DFT results

* rhombohedral Gd$_3$Al$_2$CN$_3$ (space group #160): r2SCAN net magnetic moment μ 0.0 μB/atom
* hexagonal ScMnGe (space group #189): r2SCAN net magnetic moment μ 0.0 μB/atom